Compound & Space group & System & Theory & Remark & Result \\
\hline
ordered WTiSe0.5S0.5Te3 & Pm, No. 6 & (001) biaxial strain, ε = +0.75% & PBEsol & - & density of electronic states g(E) within roughly 0.4 eV on either side of the Fermi level 0.450 states/eV per atom \\
Nb$_3$VSe$_8$ & #156 & shear strain of +2.25% between the [0001] and [1$\bar{1}$00] directions & PBE+D3(BJ) & - & density of electronic states g(E) within roughly 0.4 eV on either side of the Fermi level 0.650 states/eV per atom; DOS spin polarization near E$_F$ -8.53 %; largest on-site spin moment 0.830 μ_B; strain energy per atom 0.615 meV/atom; shear stress 0.410 GPa \\
Sc$_8$P$_3$I$_3$ & #12 & ε_[001] = -1.5%, uniaxial & PBE & - & density of electronic states g(E) within roughly 0.4 eV on either side of the Fermi level 0.796 states/eV per atom; strain energy per atom 0.978 meV/atom; uniaxial stress (tension positive) -0.901 GPa \\
FeCoSn2 & P2/m & - & PBEsol & - & density of electronic states g(E) within roughly 0.4 eV on either side of the Fermi level 0.916 states/eV per atom; DOS spin polarization near E$_F$ -41.32 %; largest on-site spin moment 1.605 μ_B \\
WMoTe$_4$ & #11 & ε = +4.5% along [100], all other strain components zero & PBE+D3(BJ) & - & density of electronic states g(E) within roughly 0.4 eV on either side of the Fermi level 0.383 states/eV per atom; strain energy per atom 22.71 meV/atom; uniaxial stress (tension positive) 6.297 GPa \\
AlP$_2$N$_3$ & #156 & in the unit cell of AlB$_2$N$_3$ & PBE+D3(BJ) & - & density of electronic states g(E) within roughly 0.4 eV on either side of the Fermi level 0.151 states/eV per atom \\
NbW$_3$S$_8$ & #8 & ε = -3% along [010], all other strain components zero & LAK & - & density of electronic states g(E) within roughly 0.4 eV on either side of the Fermi level 0.284 states/eV per atom \\
Nb$_3$CrSe$_6$ & #182 & - & PBEsol & - & density of electronic states g(E) within roughly 0.4 eV on either side of the Fermi level 0.306 states/eV per atom; DOS spin polarization near E$_F$ 61.24 %; largest on-site spin moment 2.793 μ_B \\
Pt$_4$GeSi$_3$ & #26 & ε_[010] = -1%, uniaxial & r²SCAN & doubtful: the average over energy may be far from the value at the Fermi level itself, and can even change the other way & density of electronic states g(E) within roughly 0.4 eV on either side of the Fermi level 0.234 states/eV per atom \\
HfPtPd2Ge2 & P2/m & +3.6% shear strain between [100] and [010] & PBE & - & density of electronic states g(E) within roughly 0.4 eV on either side of the Fermi level 0.556 states/eV per atom; strain energy per atom 2.514 meV/atom; shear stress 1.352 GPa \\
pyrite-type iridium ditelluride & - & - & AM05 & - & density of electronic states g(E) within roughly 0.4 eV on either side of the Fermi level 0.672 states/eV per atom \\
SnGeSi4 & Cm & - & PBE & - & density of electronic states g(E) within roughly 0.4 eV on either side of the Fermi level 0.041 states/eV per atom \\
Cu$_2$SSe & #156 & - & PBE & - & density of electronic states g(E) within roughly 0.4 eV on either side of the Fermi level 0.353 states/eV per atom \\
Sn3Ge2C9 & R3m & at 0.5 GPa & rev-vdW-DF2 & - & density of electronic states g(E) within roughly 0.4 eV on either side of the Fermi level 0.123 states/eV per atom \\
TaMo$_3$S$_8$ & #187 & - & optB88-vdW & doubtful & density of electronic states g(E) within roughly 0.4 eV on either side of the Fermi level 0.175 states/eV per atom \\
Ta$_3$AlC$_2$ MAX phase & - & (0001) in-plane biaxial strain of +2.4% & r²SCAN & - & density of electronic states g(E) within roughly 0.4 eV on either side of the Fermi level 0.241 states/eV per atom; strain energy per atom 22.18 meV/atom; mean in-plane stress (negative in compression) 10.31 GPa \\